Computed values

We ran harmonic transition-state theory on r²SCAN+rVV10//rev-vdW-DF2 on the surface reaction CHCHCHCHCHCHO(ads) + O(ads) → CHCHCHCHCHCO(ads) + OH(ads) on Rh(111) (remark: the same calculation in rev-vdW-DF2 missed its lab check on barriers; the slab's lower magnetic state isn't used) and found that its base-10 logarithm of the per-site forward rate constant in s⁻¹ at 200 °C and unit coverages is -2.4, its base-10 logarithm of the per-site forward rate constant in s⁻¹ at 300 °C and unit coverages is 0.3, its base-10 logarithm of the per-site forward rate constant in s⁻¹ at 400 °C and unit coverages is 2.3 and its base-10 logarithm of the per-site reverse rate constant in s⁻¹ at 300 °C and unit coverages is -1.0.
When Al(Me-amd) adsorbed on Al-terminated θ-CuAl2(001) precovered with 8.2 N per nm² (1.46 nm² cell, Me-amd: N,N'-dimethylacetamidinate) is calculated with r²SCAN+rVV10//rev-vdW-DF2 (remark: the same calculation in rev-vdW-DF2 missed its lab check on clean surfaces; the surface itself rearranges; the search may have missed a lower arrangement of the layer; may include a further rebuilding of the surface), the reaction energy to form it from solid aluminum and gaseous CH₄, NH₃ and H₂ is 2.96 eV.
We ran r²SCAN on r²SCAN+rVV10 geometries on intact adsorbed AlMe2(OiPr) on uncovered (110) face of molybdenum (surface coverage 0.89 nm⁻²) (remark: at best metastable, as a reacted form is lower) and found that its Φ (with adsorbate) is 3.90 eV.
We ran RPBE on r²SCAN+rVV10 geometries on the Pt(111)/wz-Al₀.₆₇Sc₀.₃₃N(0001)/Pt(111) heterostructure under short-circuit conditions (8 cation planes thick, ordered alloy with zigzag chains of the rarer cation, fcc Pt strained to fit the film, abrupt single-domain model, with 1/3 N removed for each outermost cation at its top interface, polarized toward the top interface) (remark: not checked against measurements; includes any change in the interface's reconstruction) and found that its energy change from the stoichiometric interface (relative to N2 at 0 K, uncorrected) is 1.68 eV per N removed.